Computed values

## N at the Σ13 (431)[-111] symmetric tilt grain boundary in bcc Mo, area per solute atom of 1.01 nm²
RPBE results
remark: the same calculation in r2SCAN missed its lab check
segregation energy at the most stable site, relative to an interstitial site in bulk Mo (negative = favorable segregation): -1.50 eV

## Rh in Fm-3m, nitrogen atoms inserted at random interstitial positions, N_defects/N_sites = 12.0/100
r2SCAN on PBEsol geometries results
g(EF), electronic density of states per atom at the Fermi level: 1.4 states/(eV atom)

## conversion of Br2 and Ge(OH)2(SiH3)2 to GeBr(OH)2(SiH3) and SiH3Br in an aqueous medium, 1 M undissociated species in pure water, implicit solvent only
ωB97M-V/C-PCM//B3LYP-D4 results
remark: checked against only a few measurements
free-energy change ΔG from reactants to products at 25 °C: -271.8 kJ/mol

## wurtzite AlN doped with 25% Sc on the cation sites, (0001) film, in-plane biaxial strain +2%, a single quasi-random Al36Sc12N48 configuration
DFT-LDA results
remark: the same calculation in r2SCAN+rVV10 missed its lab check
kt²: 32.0 %

## second transition state in the aqueous cleavage of the Si-O bond of Si(OH)3-OPO(OH)2 (a cluster model of phosphosilicate glass) by OH⁻, 3 further explicit waters, etchant at 1 mol/L, associative path; at this point: Si-O breaks
B3LYP-D4/C-PCM results
Si(central)–O(leaving) bond length: 2.208 Å
modulus of the imaginary frequency ωi: 141 1/cm

## decomposition of adsorbed CH2C(C)CH to adsorbed CH2CC and adsorbed CH on the Ru(10-11) surface
harmonic transition-state theory on optB88-vdW//rev-vdW-DF2 results
remark: the same calculation in rev-vdW-DF2 missed its lab check on barriers
log10 of the rate constant of the forward reaction in s⁻¹ at 200 °C: 6.4
log10 of the rate constant of the forward reaction in s⁻¹ at 300 °C: 7.6
log10 of the rate constant of the forward reaction in s⁻¹ at 400 °C: 8.5
log10 of the reverse rate constant in s⁻¹ at 300 °C, per site at unit coverages: -0.3

## formation of the NbCl4(NH3)⁺/Cl⁻ ion pair in electron collisions with free NbCl5(NH3) molecules
ωB97M-V//ωB97X-D3(BJ) results
remark: not checked against measurements
thermochemical threshold at 0 K: 6.73 eV

## AlN(0001) with OH and H2O coadsorbed in a 3:1 ratio and occupying all top-layer Al sites, band of the wag of OH2 bonded to Al (the lower in wavenumber of 2 such; one mode per cell), supercell cross-section 1.0 nm²
rev-vdW-DF2 results
remark: not checked against measurements; the slab has an unscreened polarization field
IR intensity per cell with the field normal to the surface: 30 km/mol

## added gallium atom in borosilicate glass with B:Si = 4:15, charge state +1, averaged over the lowest-energy site in each cell
r2SCAN meta-GGA results
remark: the glass is a bond-switching model
net atomic charge of Ga from Bader analysis: 0.88 e
spin moment of the whole cell (N↑ − N↓): 0 μ_B

## an isolated pair of neutral Ar and Re atoms, lowest electronic state found, spin-unrestricted
scalar-relativistic r2SCAN results
⟨S²⟩ at 1.3 Å: 3.77
⟨S²⟩ at 1.4 Å: 3.77
⟨S²⟩ at 1.5 Å: 3.78
⟨S²⟩ at 1.6 Å: 3.78
⟨S²⟩ at 1.8 Å: 3.79
⟨S²⟩ at 2 Å: 8.78

## hydroxylated (-111) surface of monoclinic HfO2 with 2.3 terminal and 2.3 bridging OH groups per nm², C atom (bonded to 2 H, C and P) of intact adsorbed BuPO3H2, surface coverage 0.76 nm⁻²
r2SCAN on r2SCAN+rVV10 geometries results
remark: at best metastable, as a reacted form is lower
ground-state QTAIM charge of C: -0.61 e
Bader charge on core-ionised C, counting the hole's positive charge: -1.37 e
number of electrons gained by the adsorbate on core-hole formation from Bader analysis, which overestimates the charge transfer: 0.11

## amorphous 3:1:1 indium-gallium-zinc oxide, Ga atom (bonded to 4 O at 1.82 to 1.85 Å), pristine, quenched model 4
r2SCAN meta-GGA results
remark: such values missed their lab check; a learned potential made the glass
C_Q(⁷¹Ga): 10.9 MHz
EFG asymmetry parameter η: 0.56

## rutile GeO2, vacancy–H complex (V_Ge–H_i), charge -2, spin 1/2, about Cs symmetry, nucleus: Ge with 6 O at 1.77 to 1.96 Å, 4.34 Å from the atom with the most spin
HSE06 hybrid DFT results
remark: the isotropic part lacks core polarization
⁷³Ge hyperfine principal value A1 (ordered by increasing magnitude): 1.12 MHz
⁷³Ge principal hyperfine coupling constant of intermediate magnitude: 1.13 MHz
largest-magnitude principal value of the ⁷³Ge hyperfine tensor: 1.15 MHz

## amorphous Al2O3 surface bearing 7.2 OH groups per nm², reaction O-H* + Hf(NMe2)4 → O-Hf(NMe2)3* + HNMe2 (Hf(NMe2)4 = tetrakis(dimethylamido)hafnium) at a full inhibitor layer of aniline (bound by aniline + OH* → C6H6N* + H2O; 4.5 per nm²), simulation cell cross-section 1.11 nm²
HSE06-D3(BJ)//r2SCAN+rVV10 results
remark: not checked against measurements; from a constrained structure, not a true saddle; one patch of a glass that a learned potential made; the slab has a lower form
transition-state energy referenced to the reactants at infinite separation: 9.27 eV
ΔE‡ (from the adsorbed state): 10.03 eV

## otherwise H-terminated Si(110), band of the Ge-Si stretch of SiH2 bonded to Cl and Ge (mixed with the motion of the slab's own bonds; one mode per cell) at the reacting site after the step SiH2Cl2(g) → SiH2Cl* + Cl* (at two bonded surface atoms (bare Ge and bare Ge)), supercell cross-section 1.3 nm²
DFT (PBEsol) results
remark: the product may have lower forms
d_avg of the bonds involved in the stretching mode: 2.393 Å

## gas-phase dissociative electron attachment e⁻ + P(NMe2)3 → P(NMe2)2 + NMe2⁻
ωB97M-V//ωB97X-D3(BJ) results
remark: not checked against measurements
thermochemical threshold at 0 K: 2.50 eV

## gaseous Ir(acac)2, name: bis(acetylacetonato)iridium
r2SCAN-D4//ωB97X-D3(BJ) results
remark: not checked against measurements
EA_v: 1.10 eV
electron affinity (adiabatic): 1.12 eV
first VDE of the corresponding monoanion: 1.22 eV

## cyclo[CH(SiCl2)CHCHCHCH](ads) → cyclo[CH(SiCl)CHCHCHCH](ads) + Cl(ads) over Si-terminated CoSi2 (111)
r2SCAN+rVV10//rev-vdW-DF2 results
remark: not checked against measurements
reaction energy at infinite separation of the adsorbed species: 0.08 eV

## a single Ir adatom at an A step (with a square microfacet), with Mn in every second site of its edge, of Ir(111)
transition-state theory on r2SCAN+rVV10 with PBEsol's prefactor results
remark: this method missed its lab check on barriers; the adatom is metastable, as it's lower once it enters or rearranges the surface; the added element's arrangement is assumed
Γ_edge per path for hops along the step foot at 25 °C: 9.5e-12 s⁻¹
Γ_edge per path for hops along the step foot at 100 °C: 5.5e-07 s⁻¹
Γ_edge per path for hops along the step foot at 250 °C: 0.15 s⁻¹
Γ_edge per path for hops along the step foot at 400 °C: 150 s⁻¹

## CuAl2 in I4/mcm, V on Cu's site
r2SCAN meta-GGA results
remark: it's magnetic in only some functionals
Ω_rel (supercell size: 192 sites): 7.2 Å³
nearest defect atom–Cu distance: 2.43 Å
Bader charge of the V defect atom: -0.27 e
local magnetic moment of the V defect atom, positive when parallel to the cell's total moment: 1.46 μ_B

## amorphous SiO2 surface bearing 4.1 OH groups per nm², HfCl4 adsorbed on a full inhibitor layer of tris(dimethylamino)(methyl)silane (bound by SiMe(NMe2)3 + H* → SiC5H15N2* + C2H7N; 1.4 per nm²), simulation cell cross-section 1.45 nm²
optB88-vdW//r2SCAN+rVV10 results
remark: not checked against measurements; one patch of a glass that a learned potential made; the slab has a lower form
adsorption energy for molecular (undissociated) adsorption, negative if favourable: -0.90 eV

## InGaZnO4 (amorphous, quench rate = 3 K/ps), O atom (bonded to 1 In, 1 Ga and 2 Zn at 1.85 to 2.42 Å), pristine, quenched model 3
HSE06 on r2SCAN geometries results
remark: such values missed their lab check; a learned potential made the glass; the sign means little, as η is near 1
¹⁷O QCC (C_Q): -2.63 MHz

## near-interfacial V_O defect containing 2 added H atoms, a-Al2O3 on a-InGaZnO4, in the amorphous InGaZnO4, 2.5 Å away from interface 2
HSE06 hybrid DFT results
remark: one site in one model; a nearby site is lower; a lower state of another sort isn't counted; a lower structure may be missing; the passivant doesn't stay bonded at the defect; includes a wider rearrangement of the stack; an unsure charge correction; not checked against measurements
interstitial-H binding energy (positive if bound) relative to 2 separate H_i 4.7 Å into amorphous InGaZnO4, Fermi energy at the a-InGaZnO4 VBM: -0.91 eV
interstitial-H binding energy (positive if bound) relative to 2 separate H_i 4.7 Å into amorphous InGaZnO4, Fermi energy at the a-InGaZnO4 gap center: -0.91 eV

## bare TiN (100) substrate, N atom (bonded to 2 C and Hf, and to Ti of the surface; N-C 1.47 Å, N-Hf 2.16 Å, N-surface Ti 2.29 Å) of intact adsorbed HfCp(NMe2)3, surface coverage 0.86 nm⁻²
r2SCAN ΔSCF on r2SCAN+rVV10 geometries results
remark: its lab check passed, but had no case like this; the hole is probably overscreened in this small cell
nitrogen 1s electron binding energy below the Fermi level after calibration against a single experimental peak: 399.55 eV
XPS chemical shift of N 1s from the substrate component: 2.33 eV
final-state term of ΔEB(N 1s) relative to the substrate peak: 1.10 eV